Simulation summary

## SrPbLa4O8 [Amm2, No. 38]
MACE-MPA-0 (machine-learned potential) results
volume: 17.9 Å³/atom

## 2H-tantalum disulphide [P6_3/mmc, No. 194]
vdW-DF-C09 results
computed band gap: 0.00 eV

## SrPbHfTiO6 [Pmm2, No. 25]
DFT-PBEsol results
volume: 13.1 Å³/atom

## chalcopyrite CGSe, (110) face, 7.9 Å slab
DFT-PBEsol results
ionization energy: 5.18 eV

## K2AlF5 (dipotassium pentafluoroaluminate) [P4/mmm, No. 123]
DFT-PBEsol results
formation energy: -3.27 eV/atom

## Ti6Pt7Al16 [Fm-3m, No. 225], substitutional Sn impurity at the Al site (Sn_Al) (12-fold site), site fraction 1/16
TPSS results
density of states within about 0.4 eV of the Fermi level: 0.375 states/eV per atom

## cubic tungsten monocarbide
DFT-PBEsol results
lattice constant a: 4.347 Å
density: 15.84 g/cm³
mean distance to the nearest neighbour: 2.173 Å
mean distance from W to its 6 nearest neighbours: 2.173 Å
experiment: a = 4.22 Å (cubic, powder, X-ray diffraction); WC (hexagonal, P-6m2): density = 15630 kg/m³

## L12 Cu3Au [Pm-3m], neutral Au vacancy, 32-atom cell, Cu-rich
DFT (r2SCAN) results
formation energy: 1.39 eV

## Al2InGaP4 [P-42m, No. 111]
CHGNet 0.3.0 (machine-learned potential) results
volume: 21.9 Å³/atom

## Al6As5P [P31m], (10-10) surface, 12.1 Å film
DFT-PBE results
electron affinity: 3.84 eV

## SnSi2 [I41/amd]
DFT (LDA) results
computed band gap: 0.00 eV

## Ta5NbC3 [Cm, No. 8], substitutional vanadium impurity at the Ta site (site 1 of 5), 20% V-doped
DFT (LDA) results
density of states within about 0.4 eV of the Fermi level: 0.410 states/eV per atom